ScHfZr$_2$N (space group Cmc2$_1$) by GGA-PBE -> energy of mixing from ScZr3N and ScHf3N in the Cmcm structure -6.478 meV/atom